DFT results

## AlB2As3 (P-6m2)
PBE+D3(BJ) results
density of states within about 0.4 eV of the Fermi level: 0.263 states/eV per atom

## ordered Ge0.5Si0.5O2 (I-4), at the lattice parameters of SnSiO4
PET-MAD-S 1.6 (machine-learned potential) results
remark: without LO-TO splitting
highest zone-center phonon: 1046 cm⁻¹

## WZ InP
DFT-PBE results
elastic constant C33: 120.2 GPa
elastic constant C44: 25.93 GPa

## HfN3TiV (I4mm), +1.2% (001) biaxial strain
DFT-PBEsol results
volume: 10 Å³ per atom